We ran r²SCAN+rVV10 on a film of CuBr(110) [F-43m] on CdS(110) [F-43m] (remark: not checked against measurements) and found that its valence offset (film less substrate) is 1.57 eV and its conduction offset (film less substrate) is 0.93 eV.
We ran r²SCAN with hybrid band edges on the interface between a-B0.9La0.1O1.5 and GaN (remark: a learned potential made the glass) and found that its hole barrier is 1.627 eV.
We ran r²SCAN+rVV10 on a Ti3Al(0001) [P63/mmc]/Ga2O3(0001) [R-3c] junction (remark: this method failed a lab check: work of separation) and found that its work of separation is 2.41 J/m².
We ran r²SCAN on Bi replacing Ge or Si at the interface of SiO2 grown on Si0.75Ge0.25(001) (1.66·10¹⁴ at./cm²) (remark: energies inside the insulator are largely the cost of charging the slab; an idealized interface; this method failed its lab check) and found that its energy relative to the main interface site (in place of Si, in the interior of SiO2) is 5.64 eV and its energy relative to the main interface site (in place of O, in the interior of SiO2) is 0.49 eV.
When a La2SiO5(10-1) [P21/c]/LaCuOSe(102) [P4/nmm] junction is calculated with r²SCAN+rVV10, the work of separation is 1.03 J/m², the shortest distance across is 2.38 Å and the interface dipole is -0.22 eV.
When the GaN(10-10)/ZrOs interface is calculated with r²SCAN with HSE06 band edges (remark: this method failed its lab check), the electron barrier is 0.80 eV and the hole barrier is 2.35 eV.
We ran HSE06+SOC on the Hg0.1875Cd0.8125S/Cd0.4375Mg0.5625S0.375Se0.625 heterojunction, pseudomorphic on InP(001) and found that its electron barrier from the first layer into the second is 0.842 eV, its hole barrier from the first layer into the second is 0.091 eV, its theoretical first layer's gap is 1.727 eV and its theoretical second layer's gap is 2.659 eV.
We ran r²SCAN+rVV10 on a Sr(0001) [P63/mmc]/La2Pd2O5(110) [P42/m] junction and found that its shortest distance across is 2.30 Å and its interface dipole is -0.39 eV.